Calculated properties

HSE predicts that a Se-for-Bi substitution (SeBi) in Bi2Si3O9 in No. 176 (1/4 substitution) has a computed widest gap in the density of states around E_F of 3.237 eV, a computed E_gap (HOMO-LUMO) of 1.149 eV, a net μ_spin per cell of 1 Bohr magnetons and a maximum spin magnetic moment on a single atom of 0.479 Bohr magnetons.
HSE predicts that ordered Ga0.6Al0.4P0.4Sb0.6 in No. 8 has a computed bandgap energy of 1.22 eV.